{"formula": "β-Si3N4(0001) functionalized with NH2 at 6.0/nm² and NH at 6.0/nm²", "case": "band of the Si-N stretch of NH2 bonded to Si (mixed with the motion of the slab's own bonds; one mode per cell) at the reacting site before the step N-H* + B2H6 → N-B2H5* + H2, A_cell = 1.5 nm²", "xc": "GGA-PBEsol", "average bond length for the stretching mode [Å]": 1.732}
{"formula": "encounter complex for gas-phase conversion of ScCl3 and GeH4 into ScHCl2 and GeH3Cl by ligand exchange", "case": "spin multiplicity 1", "xc": "PBE0-D3(BJ)//ωB97X-D3(BJ)", "remark": "not checked against measurements", "H_rel (298 K, separated reactants as zero) [kJ mol⁻¹]": -41.6}
{"formula": "the reaction MoO2F2* → MoOF2* + O* on Mo(110) precovered with 3.6 C2H5 per nm²", "case": "1.12 nm² cell", "xc": "harmonic transition-state theory on optB88-vdW//rev-vdW-DF2", "remark": "the same calculation in rev-vdW-DF2 missed its lab check on clean surfaces' barriers; the layer rearranges into a higher form than its reference, and a lower one may exist; may be too fast, as any rise to the separated fragments isn't counted", "lg(k_fwd/s⁻¹) at 200 °C": 9.9, "lg(k_fwd/s⁻¹) at 300 °C": 10.4, "lg(k_fwd/s⁻¹) at 400 °C": 10.8, "log10(reaction probability per collision from the gas) at 300 °C, site blocking by the layer ignored": 0.0}
{"formula": "α-cristobalite SiO2(101) with 4.9 single silanols per nm²", "case": "reaction O-Ni(acac)* + H2O → O-Ni(OH)* + Hacac (co-reactant's ligand exchange; following O-H* + Ni(acac)2 → O-Ni(acac)* + Hacac; the grafted Ni is bonded to one O and one OH of the surface), 1.63 nm² cell", "xc": "ωB97M-V//r2SCAN+rVV10", "remark": "r2SCAN+rVV10 missed its lab check on barriers; the saddle may be that of another motion", "barrier height referenced to the adsorbed state [eV]": 1.79, "transition state energy with respect to the isolated reactants [eV]": 0.92, "reverse reaction barrier relative to the adsorbed product state [eV]": 0.25, "overall energy barrier including desorption (largest rise from any state to a later one) [eV]": 2.53}
{"formula": "a-InGaZnO4 at a low density of 4.75 g/cm³", "case": "O atom (neighbours Ga at 1.86 Å (which has 4 O), Zn at 2.00 Å (3 O), Zn at 2.06 Å (4 O), In at 2.32 Å (6 O)), defect-free quenched configuration #8, spectral broadening 1 eV, measured ZnO peak used as the energy calibration standard", "xc": "r2SCAN with a full core hole", "remark": "such values missed their lab check; a learned potential made the glass", "O K-edge absorption threshold (taken at a cross-section of 0.25 Mb) [eV]": 532.05, "center of gravity of the O K-edge absorption from 528 to 548 eV [eV]": 538.48, "O K-edge XAS peak position (1st of 2 peaks) [eV]": 533.8, "O K-edge absorption peak energy (2nd of 2 peaks) [eV]": 537.8}
{"formula": "a-InGaZnO (In:Ga:Zn = 2:1:3)", "case": "O atom (neighbours Zn at 1.96 Å (which has 5 O), Zn at 2.06 Å (4 O), In at 2.17 Å (5 O), In at 2.31 Å (5 O)), melt-quench model no. 7, without defects", "xc": "r²SCAN", "remark": "not checked against measurements; a learned potential made the glass", "initial-state ΔBE(O 1s) vs. the O mean in the defect-free film [eV]": 0.37}
{"formula": "S-doped 4H-SiC (P6₃mc, 1.3×10²¹ cm⁻³, 2.78% of Si sites substituted)", "case": "periodic array of neutral dopants, hexagonal site beside 4 C, at the undoped r2SCAN lattice, site symmetry m, no SOC", "xc": "TASK on r2SCAN geometries", "remark": "not checked against measurements; another form is close in energy, and other methods may prefer it", "mean energy of the S s level in the conduction band (above the valence band edge) [eV]": 2.98, "bottom of the S s level in the conduction band (above the valence band edge) [eV]": 2.51, "top of the S s level in the conduction band (above the valence band edge) [eV]": 3.25, "filling of the S s level in the conduction band [%]": 0.0, "share on S of the S s level in the conduction band [%]": 30}
{"formula": "cubic Y2O3", "sg": "Ia-3", "case": "Al on Y's site next to a vacancy of O, charge +1, spin 1/2, on the Y site with 6 O at a mean 2.28 Å, about C1 symmetry, nucleus: O with 1 Al at 1.87 Å and 3 Y at 2.37 to 2.53 Å, 2.37 Å from the atom with the most spin", "xc": "r2SCAN on HSE06 geometries", "e²qQ/h for ¹⁷O [MHz]": -2.52, "spin density integrated over the atom's Voronoi cell [electrons]": 0.040}
{"formula": "elementary step Si(CH3)2(CHCH2)* → Si(CH3)2* + CH2CH* over Al/Cu-terminated CuAl2(101) (θ phase)", "xc": "optB88-vdW//rev-vdW-DF2", "remark": "not checked against measurements", "ΔE of reaction with adsorbates at infinite separation [eV]": 0.16}
{"formula": "ZrF4* + SiI3* → ZrF3* + SiFI3* on Si-terminated ZrSi2(021), indexed in the c < a < b setting", "xc": "harmonic transition-state theory on rev-vdW-DF2", "remark": "this method missed its lab check on barriers; further bonds break past the saddle", "lg(k_f/s⁻¹) at 200 °C, site-normalised, unit coverages": 4.1, "lg(k_f/s⁻¹) at 300 °C, site-normalised, unit coverages": 5.8, "lg(k_f/s⁻¹) at 400 °C, site-normalised, unit coverages": 6.9, "log₁₀(k_−1/s⁻¹), reverse step, per site with θ = 1 for each reacting adsorbate, T = 300 °C": 13.1}
{"formula": "bixbyite scandium(III) oxide", "case": "nearest-neighbor F_{O}–V_{Sc} pair, most stable configuration of each charge state", "xc": "HSE", "remark": "not checked against measurements", "formation enthalpy change ΔH_f of the defect (q = -2, E_F = E_VBM) at -1.5% hydrostatic volumetric strain [meV]": 127, "formation enthalpy change ΔH_f of the defect (q = -2, E_F = E_VBM) at +1.5% hydrostatic volumetric strain [meV]": -140, "formation energy shift for q = -2 at E_F = E_V under -2% in-plane biaxial strain on (001), energetically preferred orientation [meV]": -34, "formation energy shift for q = -2 at E_F = E_V under +2% in-plane biaxial strain on (001), energetically preferred orientation [meV]": -480, "ΔE_form (-1% strain, uniaxial stress ∥ [110], q = -2, E_F at VBM, most stable orientation) [meV]": -40, "ΔE_form (+1% strain, uniaxial stress ∥ [110], q = -2, E_F at VBM, most stable orientation) [meV]": -109}
{"formula": "bare NiSi(010), in the setting Pnma, whose b is the shortest axis", "case": "surface Si atom (bonded to 6 Ni and Si, and to Hf of the adsorbate; 1.4 Å below the adsorbate-free surface's top heavy atom) beside intact adsorbed HfI4, coverage 0.89 per nm²", "xc": "PBEsol ΔSCF on r2SCAN+rVV10 geometries", "remark": "its lab check passed, but had no case like this; the thin slab distorts; the surface is metastable, as it has a lower form; partly dissociated, with a bond stretched by over 18%; at best metastable, as a reacted form is lower", "Si 2p3/2 core-level binding energy relative to E_F (calibrated against one experimental peak) [eV]": 99.76, "binding energy offset of the silicon 2p3/2 photoemission peak from the substrate's own peak [eV]": -0.01}
{"formula": "monoclinic zirconium oxide", "sg": "P2_1/c", "case": "nearest-neighbor F_{O}–Ga_{Zr} pair, charge -1, spin 1/2, on the O site with 3 Zr at a mean 2.09 Å, about C1 symmetry, nucleus: O with 1 Ga at 1.92 Å and 2 Zr at 2.01 to 2.11 Å, 1.92 Å from the atom with the most spin", "xc": "r2SCAN on HSE06 geometries", "remark": "this charge is never the stable one; in a test radical the isotropic part was over 25% off the all-electron value", "¹⁷O hyperfine coupling (A_xx + A_yy + A_zz)/3 [MHz]": -59.9, "anisotropic part b of the ¹⁷O hyperfine interaction (A∥ = a_iso + 2b) [MHz]": -6.75}
{"formula": "a shorted capacitor of tetragonal (P4mm) BaTiO3 (001) between NiO2-ended LaNiO3(001) electrodes", "case": "17 cation planes thick, ending in BaO, cubic perovskite LaNiO3 strained to fit the film, abrupt single-domain model", "xc": "PBEsol in Quantum ESPRESSO on r2SCAN+rVV10 geometries", "remark": "not checked against measurements; sensitive to spin; a band edge is near the Fermi level in r2SCAN+rVV10, so carriers may spill into the film", "out-of-plane electric field in the film (negative when opposite to the polarization) [MV/cm]": -1.6}
{"formula": "HfO2(001) (monoclinic, clean surface)", "case": "F atom (bonded to C; F-C 1.43 Å; one of 2 alike) of intact adsorbed hexafluorobutadiene, 0.95 nm⁻² coverage", "xc": "HSE06 ΔSCF on r2SCAN+rVV10 geometries", "remark": "not checked against measurements; the surface is metastable, as it has a lower form; at best metastable, as a reacted form is lower; a bond of the surface opens", "E_B(F 1s) minus mean E_B of the 2 F bonded to C in gaseous C4F6 [eV]": -2.92}
{"formula": "a-InGaZnO (In:Ga:Zn = 1:1:4)", "case": "In atom (with a share of the trapped electrons; neighbours O at 2.07, 2.12, 2.30 and 2.40 Å; nearest metal In at 2.75 Å; 2.91 Å from the defect) at interstitial H (charge -1; as a hydroxyl; nearest metals Zn at 2.5 Å, In at 2.6 Å, Zn at 2.9 Å, In at 2.9 Å and Zn at 3.4 Å)", "xc": "LAK ΔSCF on r2SCAN geometries", "remark": "not checked against measurements; a learned potential made the glass; metals trap two of the electrons, and in HSE06 such forms are almost never as stable as charge +1; includes a lasting rearrangement of the glass; without the cell's charged background, about 0.2 eV higher per unit of positive charge", "In 3d chemical shift in binding energy, referenced to the average of all In sites in the defect-free film [eV]": -0.22}
{"formula": "Hf–N hydrolysis step in wet etching of surface-oxidized hafnium nitride by aqueous acid (H3O⁺ on the HfF3-NHHf(OH)3 cluster)", "case": "3 extra explicit H2O, [etchant] = 1 M, hydrolysis pathway", "xc": "PBE0-D3(BJ)/SMD//B3LYP-D4", "remark": "this method missed its lab check; the metal has fewer neighbors than in many solids, so may react far more easily than its film; the metal may hold too few waters; ωB97M-V's barriers on metals are below measured ones; forms with a further bridge, which can be much lower, were left out", "Gibbs free energy barrier at 25 °C (largest rise from the reactants or any preceding minimum) [kJ mol⁻¹]": 70.1, "log10(k_Eyring/s⁻¹) per bond at 25 °C with 1 mol/L etchant": 0.5}
{"formula": "luzonite-type Ga3AlAs4", "case": "Be_{Ga} defect, atomically ordered alloy, each species in equilibrium with its pure elemental phase", "xc": "r2SCAN with HSE06 band edges", "remark": "not checked against measurements", "defect formation energy at mid-gap [eV]": 0.33, "defect charge state q (E_F at midgap) [e]": -1}
{"formula": "bare (100) surface of TiN", "case": "ordered monolayer of the amine C4H11N (R-NH2 → RNH2*, R = butyl), molecules packed at 3.74 per nm², 1 to a cell", "xc": "optB88-vdW on rev-vdW-DF2 geometries", "remark": "not checked against measurements; noisy by about 0.05 eV", "substrate workfunction (WF) before SAM deposition [eV]": 3.20}
{"formula": "a-Si:H with C_H = 10 at.% (simulation cell: H12Si108)", "case": "reaction Si-Si + H2S → Si-SH + H-Si of one molecule with one Si-Si bond, for a typical Si–Si bond of 2.41 Å, with 4 Si neighbors on the attacked atom and 4 on the leaving atom, whose other bonds make angles of 90°, 107° and 118° with this bond", "xc": "r2SCAN+rVV10", "remark": "this method missed its lab check on reaction energies; a learned potential made the glass; some cells of the glass have a lower form", "ΔG_r (T = 25 °C, p_i = 1 bar for every gas) [eV]": 0.22, "ΔG_r (T = 400 °C, p_i = 1 bar for every gas) [eV]": 0.84, "ΔG_r (T = 900 °C, p_i = 1 bar for every gas) [eV]": 1.62}
{"formula": "gas-phase ion-pair formation e⁻ + As(NH2)(NHtBu)2 → As(NH2)(NHtBu)⁻ + NHtBu⁺ (rearranged) + e⁻", "xc": "B2GP-PLYP-D3(BJ)//ωB97X-D3(BJ)", "remark": "not checked against measurements", "E_th (thermochemical, 0 K) [eV]": 6.99}
{"formula": "(110)-oriented ZnF2 surface", "case": "reaction Zn(CH3COO)* + F* → Zn vacancy + ZnF(CH3COO)(g) at a top Zn atom (originally bonded to 5 F), A = 1.65 nm² per surface cell", "xc": "HSE06-D3(BJ)//r2SCAN+rVV10", "remark": "not checked against measurements", "E_des of the etch product [eV]": 4.02}
{"formula": "Pt_3 cluster on a 1T-PtSe2 monolayer", "case": "unreacted adsorbed state", "xc": "GGA-PBEsol", "remark": "the same calculation in r2SCAN+rVV10 missed its lab check; rests on an intact structure that is metastable against reacting with the surface", "energy change on going from the flat-lying to the heaped or upright form [eV]": 0.38}
{"formula": "cubic tantalum mononitride", "sg": "Fm-3m", "case": "Cl randomly substituted for N, concentration 24% on the nitrogen sublattice, 12.0 per 100 sites overall", "xc": "r2SCAN on PBEsol geometries", "remark": "the perfect host distorts too; the lattice partly rebuilt itself on relaxing; a cell changed shape, which a film might not allow; not fully relaxed", "density of states at the Fermi level [states/(eV atom)]": 0.32}
{"formula": "sublimation In2(C8H18As)2(Et)4(s) → In2(C8H18As)2(Et)4(g) (C8H18As has SMILES CC(C)(C)[As-]C(C)(C)C)", "case": "crystal of discrete molecules packed in P2/c, 2 f.u. in the primitive cell", "xc": "r2SCAN-D4//rev-vdW-DF2", "remark": "the same calculation in rev-vdW-DF2 missed its lab check on differences between like compounds", "molar sublimation enthalpy Δ_subH_m(298 K) [kJ mol⁻¹]": 134.9}
{"formula": "gaseous Ti(SiMe3)(OMe)3", "case": "name: trimethoxo(trimethylsilyl)titanium", "xc": "binary-encounter-Bethe (BEB) theory on Hartree-Fock orbitals with an ωB97M-V threshold", "remark": "not checked against measurements", "peak electron-impact TICS [Å²]": 28.3, "incident electron energy at maximum ionization cross section [eV]": 78}
{"formula": "self-standing graphene sheet", "case": "one impact of a neutral 15 eV Ar atom, perpendicular incidence, nominal impact point 0.1 Å from the midpoint of the top layer's widest interatomic gap, incidence axis 1.32 and 1.36 Å from C atoms in that layer, T_s = 0 K, depth zero at the host's topmost atom and increasing into the bulk", "xc": "r2SCAN molecular dynamics", "remark": "one trajectory, not a mean", "depth of the impinging particle after 1.3 fs of simulation time [Å]": -3.19, "depth of the impinging particle after 9 fs of simulation time [Å]": -2.54, "depth of the impinging particle after 16.9 fs of simulation time [Å]": -1.90, "depth of the impinging particle after 27.4 fs of simulation time [Å]": -1.31, "depth of the impinging particle after 32.5 fs of simulation time [Å]": -1.21, "depth of the impinging particle after 63.7 fs of simulation time [Å]": -1.79}
{"formula": "the reaction Ir(hfac)(CO)2* → Ir(CF3C(O)CC(CF3)O)(CO)2* + H* on Ir(100)", "case": "hfac: hexafluoroacetylacetonate", "xc": "harmonic transition-state theory on optB88-vdW//rev-vdW-DF2", "remark": "the same calculation in rev-vdW-DF2 missed its lab check on barriers; it probably has a faster way to split", "lg(k_fwd/s⁻¹) at 200 °C": 6.4, "lg(k_fwd/s⁻¹) at 300 °C": 7.5, "lg(k_fwd/s⁻¹) at 400 °C": 8.3, "log₁₀(k_−1/s⁻¹), reverse step, per site with θ = 1 for each reacting adsorbate, T = 300 °C": 3.7, "log10 of the reaction probability per incident gas molecule at 300 °C": 0.0}
{"formula": "amorphous indium-zinc oxide (1:1 In:Zn)", "case": "Zn atom (bonded to 4 O; 3.19 Å from the defect) at an O vacancy with one H 4.1 Å away (charge -1; as H on metal; the missing O was bonded to 2 In and 2 Zn; the metals nearest to the vacant site are Zn at 1.6 Å, In at 1.8 Å, In at 2.5 Å, In at 3.1 Å and Zn at 3.3 Å)", "xc": "r²SCAN", "remark": "such values missed their lab check; a learned potential made the glass; metals trap two of the electrons, and in HSE06 such forms are almost never as stable as charge +1", "C_Q(⁶⁷Zn) [MHz]": 16.8, "η_Q": 0.16}
{"formula": "Ru(C2H5)F4* → Ru(C2H4)F4* + H* on Al/Ru-terminated RuAl(110)", "xc": "RPBE//rev-vdW-DF2", "remark": "this method puts whole depositions too far uphill", "ΔE of reaction with adsorbates at infinite separation [eV]": -0.22}
{"formula": "AlN(0001) surface with three F atoms per four surface Al atoms", "case": "surface Al atom (bonded to 3 N, and to F of the adsorbate; 4.4 Å below the adsorbate-free surface's top heavy atom) beside reacted CF2 (split into C (on Al and N) and 2 × F (on Al)), 1.00 nm⁻² coverage", "xc": "PBEsol ΔSCF on r2SCAN+rVV10 geometries", "remark": "its lab check passed, but had no case like this; the slab has an unscreened polarization field; the slab's own field lowers the top's lines by roughly 0.55 eV against the substrate's; its calibration, in a metal, may not carry over; other products may be lower", "Al 2p3/2 BE (vs. E_vac of the adsorbate-free surface, one-point calibration to experiment) [eV]": 80.54}
{"formula": "encounter complex for gas-phase conversion of Nb(CH3)3Cl2 and BH3 into NbH(CH3)2Cl2 and BH2CH3 by ligand exchange", "case": "spin multiplicity 1", "xc": "ωB97X-D3(BJ)", "Nb-C internuclear distance for the bond broken in going from reactants to products [Å]": 2.16, "Mayer bond order of the reaction's scissile Nb–C bond": 1.17, "B-H internuclear distance for the bond broken in going from reactants to products [Å]": 1.26, "Mayer bond order of the reaction's scissile B–H bond": 0.68, "d(Nb–H) for the bond formed by the reaction [Å]": 2.01, "Nb–H Mayer BO (bond made in the reaction)": 0.27}